{"formula": "otherwise H-passivated Si(111) surface", "case": "reaction BH3(g) → BH2* + H* (dissociative adsorption) at two neighbouring top atoms (bare Si and bare Si), cell cross-section 1.15 nm² parallel to the surface", "xc": "RPBE//r²SCAN+rVV10", "remark": "not checked against measurements", "binding energy before reaction (negative if bound) [eV]": -1.09, "energy of the product relative to the separated reactants [eV]": -1.95}
{"formula": "(101) face of low cristobalite (SiO2) carrying 4.9 NH2 per nm²", "case": "reaction N-H* + Zr(NMe2)4 → N-Zr(NMe2)3* + HNMe2 (first ligand exchange), cell cross-section 1.63 nm² parallel to the surface", "xc": "r²SCAN+rVV10", "remark": "not checked against measurements; the surface is metastable, as it has a lower form", "binding energy before reaction (negative if bound) [eV]": -0.98, "E_rxn (separated products vs. separated reactants) [eV]": -0.39, "reaction energy at the most stable site found, from separated reactants to separated products [eV]": -0.80, "reaction energy from separated reactants to adsorbed products, before desorption [eV]": -1.43, "desorption energy of the gas-phase product [eV]": 1.04}